First-principles data

MnSb [P63/mmc], (11-20) surface, 4.0 Å film / DFT-PBEsol / surface energy per unit area: 0.93 J/m^2